Simulation summary

According to LAK, tetragonal scandium tantalate (ScTaO4) (P-4m2, tetragonal) has a mh* (harmonic average over directions) of 1.329 mₑ. At the rev-vdW-DF2 level, a sheet of SnSSe (+0.75% uniaxial strain in its plane, at right angles to a shortest lattice vector) shows a mh* (harmonic average over directions) of 0.382 mₑ, an energy difference ΔE with respect to the unstrained lattice of 0.433 meV/atom and an in-plane uniaxial stress (+ tensile, − compressive) of 0.442 N/m. According to LDA, tetragonal In2Ga2Al3P7 (indium gallium aluminum phosphide) (I-4m2, tetragonal) has a mh* (harmonic average over directions) of 0.240 mₑ. At the PBE level, monoclinic SiGeN2O (Cc, monoclinic) (+2% uniaxial strain along [100]) (remark: doubtful) shows a mh* (harmonic average over directions) of 3.663 mₑ.